## vacancy-ordered double perovskite Rb₂PtCl₆
GW (G0W0 from PBE) results
computed minimum vertical band gap: 4.149 eV

## TaCl$_2$I$_2$ (Immm, No. 71)
r2SCAN+D3(BJ) results
computed minimum vertical band gap: 1.373 eV